Simulation summary

r2SCAN gives MgCu2-type Al2Sr (Fd-3m, No. 227) a ΔHf of -0.28 eV atom⁻¹.

r²SCAN+rVV10 gives ilmenite-type LiAsO3 (R-3) a ΔHf of -1.77 eV atom⁻¹.

HSE06 predicts that Bi2MnScO6 (C2/c) has a ΔHf of -1.93 eV atom⁻¹.

r²SCAN+rVV10 predicts that Al5As3Se3 (Pmm2, No. 25) has a ΔHf of -0.78 eV atom⁻¹.